Within LDA, α-In$_2$Se$_3$-structured bilayer In$_2$S$_3$ with cation coordination 4-6-6-4 and site sequence AbBcA BaCcB from bottom to top (with +2% biaxial strain applied, stacking notation starts at the bottom, capitals mark anions) (remark: not checked against measurements) is found to have a VBM relative to the vacuum level above of -5.428 eV and an E$_{CBM}$ w.r.t. the vacuum above the top surface of -4.820 eV. Within r²SCAN, an SnS-type monolayer of SiGeS2 (Si and S above, Ge and S below) (relaxed from a polar start) (remark: not checked against measurements; another form is lower than the polar one) is found to have a VBM relative to the vacuum level above of -5.738 eV and an E$_{CBM}$ w.r.t. the vacuum above the top surface of -3.967 eV. Within r2SCAN+rVV10, single-layer SnS$_2$ stacked on polar single-layer CuBiP$_2$S$_6$ (cells: √3×√3 on 1×1, rotation: 30°, strained to fit: polar layer, its dipole: toward SnS$_2$, its contact side: with Cu) (remark: not checked against measurements) is found to have a valence band maximum relative to the vacuum above (at 0.47 of the way from Γ to M in the supercell's folded zone) of -6.110 eV, a VBM weight on layer 1 from the bottom of 99 %, a VBM weight on layer 2 from the bottom of 1 %, an E$_{CBM}$ − E$_{vac}$(above) at M of the supercell's folded zone of -5.152 eV, a fraction of the CBM state localized on layer 1 from the bottom of 3 % and a fraction of the CBM state localized on layer 2 from the bottom of 97 %. Within r2SCAN+rVV10, a bilayer of WSSe (S-W-Se from the bottom) on WSSe (Se-W-S from the bottom) in AbA BcB stacking (under a vertical pressure of 1 GPa, sites lettered from the bottom, anions in capitals) (remark: not checked against measurements) is found to have a Γ-point valence band edge referenced to the upper vacuum level of -4.703 eV, a VBM weight on layer 1 from the bottom of 47 %, a VBM weight on layer 2 from the bottom of 53 %, a conduction band edge at K with respect to the vacuum level above the slab of -3.558 eV, a fraction of the CBM state localized on layer 1 from the bottom of 100 % and a fraction of the CBM state localized on layer 2 from the bottom of 0.00 %. the NbOI$_2$-type HfOCl$_2$ monolayer (structural relaxation initialized in a polar state) was studied in PBEsol with spin-orbit coupling (remark: not checked against measurements; it has no polar well), where its Γ-point valence band edge referenced to the upper vacuum level equals -6.908 eV and its CBM energy at the Γ point referenced to the top-surface vacuum level equals -4.540 eV. Within HSE06 on r2SCAN+rVV10 geometries, a bilayer of GaSe-type Ga2SSe (Se-Ga-Ga-S from the bottom) on ZrS2 in AbC BccB stacking (registry given bottom first, anions in caps, strained to a shared lattice constant a) (remark: not checked against measurements) is found to have an E$_{VBM}$ relative to the top-surface vacuum level, at k = Γ + 0.21(K − Γ) of -6.570 eV, a VBM weight on layer 1 from the bottom of 8 %, a VBM weight on layer 2 from the bottom of 92 %, a conduction band minimum at M relative to the top vacuum level of -5.303 eV, a fraction of the CBM state localized on layer 1 from the bottom of 99 % and a fraction of the CBM state localized on layer 2 from the bottom of 1 %. Within rev-vdW-DF2, a parallel bilayer of GaSe in AbbA BccB stacking (at -2% biaxial strain, sites lettered from the bottom, anions in capitals) (remark: not checked against measurements) is found to have a VBM relative to the vacuum level above of -5.776 eV and an E$_{CBM}$ w.r.t. the vacuum above the top surface of -3.958 eV. Within optB86b-vdW, ZrSSe (Se-Zr-S from the top) on PtSe$_2$ in the AbC BcA stacking (registry given bottom first, anions in caps, strained to a shared lattice constant a) (remark: not checked against measurements) is found to have a VBM relative to the vacuum level above of -5.911 eV and an E$_{CBM}$ w.r.t. the vacuum above the top surface of -5.342 eV. Within r²SCAN, a one-layer AlInSe$_2$Te sheet isostructural with α-In$_2$Se$_3$, atomic layers Se-Al-Te-In-Se counted from the bottom (polar starting point (bottom metal in tetrahedra, top metal in octahedra), relaxed) (remark: not checked against measurements; another form is lower than the polar one) is found to have a VBM relative to the vacuum level above of -5.647 eV and an E$_{CBM}$ w.r.t. the vacuum above the top surface of -5.308 eV. Within HSE06 on r2SCAN+rVV10 geometries, a parallel bilayer of MoSi2N4 in AbBcBbA BcCaCcB stacking (at +2% biaxial strain, sites lettered from the bottom, anions in capitals) (remark: not checked against measurements) is found to have a Γ-point valence band edge referenced to the upper vacuum level of -5.524 eV, a VBM weight on layer 1 from the bottom of 95 %, a VBM weight on layer 2 from the bottom of 5 %, a conduction band edge at K with respect to the vacuum level above the slab of -3.786 eV, a fraction of the CBM state localized on layer 1 from the bottom of 0.00 % and a fraction of the CBM state localized on layer 2 from the bottom of 100 %. a bilayer of SnSSe (S-Sn-Se from the bottom) on HfSe2 in AbC AcB stacking (sites lettered from the bottom, anions in capitals, strained to a common lattice) was studied in rev-vdW-DF2 (remark: not checked against measurements; rough, as the gap is nearly or fully closed), where its VBM relative to the vacuum level above equals -5.411 eV and its E$_{CBM}$ w.r.t. the vacuum above the top surface equals -5.322 eV. AgBiP$_2$S$_6$ monolayer, CuInP$_2$S$_6$ structure type (up-polarized, optimized from a polar initial structure) was studied in HSE06 on r2SCAN+rVV10 geometries (remark: not checked against measurements; it has no polar well), where its valence band edge position E$_V$ relative to E$_{vac}$ above the slab (at 0.47 of the path from Γ to M) equals -6.692 eV and its conduction band edge at K with respect to the vacuum level above the slab equals -3.903 eV. CuScP$_2$Se$_6$ monolayer, CuInP$_2$S$_6$ structure type (up-polarized, optimized from a polar initial structure) was studied in r2SCAN+rVV10 (remark: not checked against measurements; another form is lower than the polar one), where its Γ-point valence band edge referenced to the upper vacuum level equals -5.729 eV and its conduction band edge at K with respect to the vacuum level above the slab equals -4.050 eV. AbC BaC-stacked HfSSe on SnS$_2$, with HfSSe ordered S-Hf-Se from the bottom (registry given bottom first, anions in caps, strained to a shared lattice constant a) was studied in optB86b-vdW (remark: not checked against measurements), where its VBM relative to the vacuum level above equals -5.876 eV and its E$_{CBM}$ w.r.t. the vacuum above the top surface equals -5.396 eV.